## Ge3SiC4 in Pm, Sn substituting for Si, 1 in 4
LDA results
density of states within about 0.4 eV of the Fermi level: 0.251 states/eV per atom

## monoclinic Sc6Sb5Se in C2/m
HISS results
density of states within about 0.4 eV of the Fermi level: 0.194 states/eV per atom

## monoclinic Nb9Pd25Ge2 in C2, pair in the far arrangement
r2SCAN+rVV10 results
density of states within about 0.4 eV of the Fermi level: 0.563 states/eV per atom
interaction energy of the pair (negative for attraction): 0.941 eV

## Hf6NbC4N3 in Cm, neutral Hf vacancy (site 5 of 6), 42-atom cell
HSE06 results
remark: doubtful: the cells may differ in a second way, such as a distortion that only some of them made, so their differences needn't come from the stated change
density of states within about 0.4 eV of the Fermi level: 0.148 states/eV per atom

## α-Pt2Si, Ag_Si, sublattice concentration 1/8
optB86b-vdW results
density of states within about 0.4 eV of the Fermi level: 0.290 states/eV per atom

## HgCr2Se4 in Fd-3m, neutral Se-on-Hg antisite, 28-atom cell
r2SCAN results
density of states within about 0.4 eV of the Fermi level: 0.069 states/eV per atom
spin polarisation near the Fermi level: 56.29 %
net spin moment of the cell: 24 μB
largest spin moment on one atom: 3.077 μB

## triclinic Ag4Al3 in P1, neutral V_Ag (site 3 of 4), periodic cell with 28 atoms
PBEsol results
density of states within about 0.4 eV of the Fermi level: 0.307 states/eV per atom

## tetragonal BaZnAlSi2 in I-4m2, Co_Si, Co doping level: 10%
HSE06 results
density of states within about 0.4 eV of the Fermi level: 0.244 states/eV per atom

## tetragonal CrCoAl5 in P4/mmm, neutral V_Co, periodic cell with 28 atoms
MVS results
density of states within about 0.4 eV of the Fermi level: 0.322 states/eV per atom
spin polarisation near the Fermi level: -3.62 %
net spin moment of the cell: 13.77 μB
largest spin moment on one atom: 3.326 μB

## tetragonal Ba2In5Al3 in P-4m2, neutral V_In (site 3 of 4), periodic cell with 30 atoms
PBEsol results
density of states within about 0.4 eV of the Fermi level: 0.344 states/eV per atom

## 6R-TaSe2 in R3m
r2SCAN+rVV10 results
density of states within about 0.4 eV of the Fermi level: 0.547 states/eV per atom

## monoclinic Y4SbBi3 in P2/c, Se_Bi (site 3 of 3), sublattice concentration 1/12
HSE06 results
remark: doubtful
density of states within about 0.4 eV of the Fermi level: 0.145 states/eV per atom